First-principles data

Q: What does GGA-PBEsol give for C solute at the Σ13 (31-40)/[0001] symmetrical tilt grain boundary of hcp Ru (Γ = 1/0.83 atoms/nm²) (remark: the same calculation in r2SCAN missed its lab check)?
A: The E_seg at the most stable segregation site, relative to an interstitial site in bulk Ru (negative if bound) is -1.30 eV.

Q: What does RPBE give for C-segregated Ru(0001)/TaN(0001) coincidence interface, with TaN in the WC prototype and N-terminated (one solute atom per 1.01 nm², with TaN strained 2.2% and 2.2% to fit a 16:13 surface-cell match at 13.9° rotation) (remark: not checked against measurements; an idealized interface, with no sites tried inside the TaN)?
A: The E_seg at the most stable segregation site, relative to an interstitial site in bulk Ru (negative if bound) is -0.53 eV.